Computed values

SnSi2Ge3 [Cm], -2% biaxial strain in the (001) plane by r2SCAN meta-GGA -> longest Sn bond length in the first coordination shell 2.610 Å, out-of-plane strain normal to (001) 1.221 %
Si6GeCSn4 [C2, monoclinic], ε_biax = +1.2% in the (001) plane by r2SCAN meta-GGA -> longest Sn bond length in the first coordination shell 2.630 Å, out-of-plane strain normal to (001) -1.021 %
TiSnS2Se2 [Pm, monoclinic], at p = 2 GPa by r²SCAN+D3(BJ) -> longest Sn bond length in the first coordination shell 2.645 Å, relative volume change -5.618 %
SnPbGe2 [Pmc21, orthorhombic] by r2SCAN meta-GGA -> longest Sn bond length in the first coordination shell 2.671 Å
SnGe7Si4 [P1, triclinic] by r2SCAN meta-GGA -> longest Sn bond length in the first coordination shell 2.608 Å
Cu2CdSnS2Te2 [Fmm2, orthorhombic], at p = 2 GPa by r2SCAN meta-GGA -> longest Sn bond length in the first coordination shell 2.722 Å, relative volume change -3.173 %
AgCuCdSnSeS3 [P1, triclinic], ε_biax = +1.5% in the (010) plane by r2SCAN meta-GGA -> longest Sn bond length in the first coordination shell 2.560 Å, out-of-plane strain normal to (010) -1.889 %
SnPb3C2Ge2 [Pmm2, orthorhombic], ε_biax = +1.6% in the (001) plane by r2SCAN meta-GGA -> longest Sn bond length in the first coordination shell 2.291 Å, out-of-plane strain normal to (001) -1.645 %
Sc6Sn2SiTe3 [C2/m, monoclinic], at p = 1.5 GPa by r2SCAN meta-GGA -> longest Sn bond length in the first coordination shell 2.869 Å, relative volume change -2.208 %
CdPb3Sn2S6 [Pm, monoclinic], at p = 3 GPa by DFT (PBEsol) -> longest Sn bond length in the first coordination shell 2.937 Å, relative volume change -4.834 %
ordered Sn0.6Ge0.4 [Imm2, orthorhombic], at p = 2 GPa by r2SCAN meta-GGA -> longest Sn bond length in the first coordination shell 2.767 Å, relative volume change -3.548 %
sodium tin bromide [Cmc21, orthorhombic] by r²SCAN+rVV10 -> longest Sn bond length in the first coordination shell 3.285 Å